First-principles data

RPBE run on HfGeO4 (I41/a), neutral O vacancy, 24-atom cell finished: calculated widest gap near the Fermi level = 2.901 eV, calculated gap between filled and empty levels = 2.901 eV
GGA-PBEsol run on Al2NiRu (P4/mmm) finished: elastic constant C13 = 126.4 GPa, elastic constant C33 = 336.0 GPa, elastic constant C44 = 116.2 GPa
GGA-PBEsol run on AlCu, (110) film, about 8 Å thick finished: lattice constant a = 3.354 Å, lattice constant b = 3.949 Å, mean distance to the nearest neighbour = 2.561 Å, height between the outermost atoms = 6.158 Å
WC run on ordered PbSe0.8Te0.2 (110) (C2/m), 8.2 Å film finished: electron affinity = 3.77 eV